tantalum trialuminide (I4/mmm), (101) slab, outer planes as cut: Ta/Al/Al/Al at depths of 0.0/0.9/1.8/2.6 Å, axes: 3.8 × 3.8 × 8.6 Å; optB88-vdW//rev-vdW-DF2 (remark: not checked against measurements); work function Φ: 3.69 eV [measured: Al3Ta (phase not stated): work function = 3 eV (1500 K, approximate)]
gas-phase dissociation BH2(NMe2) → BH(NMe2) + H; ωB97M-V//ωB97X-D3(BJ) (remark: not checked against measurements); D_0: 4.58 eV